Computed values

According to r2SCAN, Al$_4$PAs$_2$Sb(11$\bar{2}$0) surface (R3m) (film 6.1 angstroms in thickness) (remark: doubtful: it includes the strain energy of another functional's geometry) has a surface energy σ of 0.8 J/m². At the SCAN level, NbTaCN (P6$_3$mc) (at a (0001) biaxial strain of -0.8%) (remark: doubtful: the average over energy may be far from the value at the Fermi level itself, and can even change the other way) shows an average DOS within approximately ±0.4 eV of the Fermi level of 0.281 states/eV per atom. According to PBEsol, a Te substitutional on Sb (next to 1 Al and 3 In) in Al$_3$In$_2$Sb$_2$As$_3$ (Cm) (1 out of 6) has a theoretical occupied-unoccupied gap of 0.000 eV. At the LDA level, the (11-20) surface of LiInTe2 (P3m1) (6.8 Å film) shows an E$_{vac}$ − E$_{CBM}$ of 4.3 eV. According to rev-vdW-DF2, a Ta substitutional on Nb in WNbS$_3$Te (P3m1) (1 out of 4) (remark: doubtful) has an average DOS within approximately ±0.4 eV of the Fermi level of 0.470 states/eV per atom. According to PBEsol, a (010) slab of CoFe$_2$ (~8 Å thick ({110} of the parent cubic lattice), outermost Fe replaced by Cu) has an average DOS within approximately ±0.2 eV of the Fermi level of 0.816 states/eV per atom, a spin polarization P close to the Fermi level of -58.02 % and a highest spin moment of any atom of 2.457 Bohr magnetons. At the r2SCAN level, a Cd substitutional on Al (next to 6 Ni) in Al$_6$CuNi$_2$Pt (P3m1) (1 out of 18) shows an average DOS within approximately ±0.4 eV of the Fermi level of 0.240 states/eV per atom. According to PBEsol, a neutral S-on-Ni antisite in NiS (P-3m1) (36-atom cell, Ni-rich) (remark: doubtful: it includes the strain energy of another functional's geometry) has a formation energy of 3.1 eV. At the PBEsol level, VTiSi$_4$(010) surface (Amm2) (film 5.2 angstroms in thickness) shows an average DOS within approximately ±0.2 eV of the Fermi level of 0.728 states/eV per atom. At the PBEsol level, a (110) slab of InP (indium phosphide) (film 8.4 angstroms in thickness) shows a surface energy σ of 0.7 J/m². When it is measured, the surface energy is 0.86 J/m² ((110) face, fracture surface energy). According to PBE, a sheet of ZrTi2Se6 has a theoretical band gap of 0.0 eV. According to PET-OMat-S (machine-learned potential), a neutral missing S atom (next to 4 W and 2 Zr) in WZrS$_2$ (Pmm2) (relative to the pure elements, supercell of 32 atoms) has a formation energy of 1.8 eV. At the rev-vdW-DF2 level, a Te substitutional on Br in InBr (indium(I) bromide) (Cmcm) (1 out of 12) shows a cell parameter a of 4.589 angstrom, a unit-cell parameter b of 12.30 angstrom, a c of 4.451 angstrom, an average distance from the dopant site to its 5 nearest neighbors of 3.132 angstrom and a volumetric strain based on volume per atom of -2.425 %. According to MACE-MPA-0+D3(BJ) (machine-learned potential), As substituting for Se in WSSe (P-3m1) (1 in 8) has a substitution energy E$_{sub}$ of 1.1 eV. According to PET-OMat-S (machine-learned potential), a (11$\bar{2}$0) slab of MgSiN$_2$ (magnesium silicon nitride) (R3m) (film 9.2 angstroms in thickness) has a surface energy σ of 0.9 J/m². At the r2SCAN level, D022 vanadium trialuminide(100) surface (film 7.5 angstroms in thickness) (remark: doubtful) shows a work function Φ of 4.6 eV. According to PBE, an isolated sheet of SnS$_2$ (tin disulfide) has an ionisation energy of 6.8 eV. At the PBEsol level, neutral F in an interstitial position in ordered In$_{1.5}$Ga$_{0.5}$O$_3$ (R3) (40-atom supercell) shows a theoretical max. energy gap near E$_F$ of 1.182 eV and a theoretical occupied-unoccupied gap of 0.000 eV. According to PBE+D3(BJ), GeSiO4 (Pmn21) has a theoretical band gap of 2.8 eV. At the SCAN level, a Bi substitutional on Te (2-fold site) in Sb$_2$STe$_2$ (C2/m) (25% Bi doping) shows an average DOS within approximately ±0.4 eV of the Fermi level of 0.195 states/eV per atom. At the PBEsol level, In$_5$Sb$_4$Bi(100) surface (Imm2) (film 4.7 angstroms in thickness) shows a theoretical band gap of 1.0 eV. At the PBEsol level, the (010) surface of Ge3Si6C (Cm) (3.8 Å film) shows an average nearest-neighbor distance of 2.139 angstrom, a slab thickness d between the centres of the outermost atoms of 3.226 angstrom and a minimum distance between any two atoms of 1.877 angstrom. According to PBE, CoMnBaAs$_2$(100) surface (I$\bar{4}$m2) (film 4.0 angstroms in thickness) has a work function Φ of 4.0 eV. According to r2SCAN, Ge substituting for Sn in AgCu2Sn (P-6m2) (1 in 8) has a cell parameter a of 4.070 angstrom, a c of 4.887 angstrom, an average distance from the dopant site to its 6 nearest neighbors of 2.502 angstrom and a volumetric strain based on volume per atom of -1.288 %. At the r²SCAN+SOC level, a neutral Nb vacancy in Nb2CN (R-3m) (28-atom cell) shows an average DOS within approximately ±0.4 eV of the Fermi level of 0.314 states/eV per atom. According to PBEsol, a Te substitutional on Bi in InGa$_2$As$_2$Bi (P3m1) (1 out of 4) has an average DOS within approximately ±0.4 eV of the Fermi level of 0.186 states/eV per atom. According to PBEsol, a neutral Si vacancy (3-fold site) in Si2CGe (P63mc) (32-atom cell) has an average DOS within approximately ±0.4 eV of the Fermi level of 0.194 states/eV per atom. According to optB88-vdW, WO$_2$ (tungsten dioxide) (P2$_1$/c) has an average DOS within approximately ±0.4 eV of the Fermi level of 0.227 states/eV per atom. According to HSE06@PBE, ordered Mg$_{0.5}$Hg$_{0.5}$S(11$\bar{2}$0) surface (R3m) (film 6.1 angstroms in thickness) has a theoretical E$_g$ (direct) of 2.810 eV. At the r2SCAN level, PdMnGe(10$\bar{1}$0) surface (P$\bar{6}$2m) (film 16.3 angstroms in thickness) shows a magnetic moment per atom of 1.2 μB per atom. At the MACE-MPA-0 (machine-learned potential) level, a neutral missing Si atom in ordered Sn$_{0.5}$Si$_{0.5}$O$_2$ (Cmmm) (biaxial ε$_∥$ = +1.5% on (010) ≡ {110}_tet, 24 atoms/cell, μ$_i$ from the pure elements) shows a formation energy of 12.5 eV. According to HSE06@PBE, ZnCdMg$_2$O$_4$ (P3m1) has a theoretical band gap of 2.1 eV.